DFT results

Crystal; Space group; System; Theory; Electron affinity (EA) [eV]
PtSSe; Pm; sheet, 2 layers; HSE06+D3; 4.49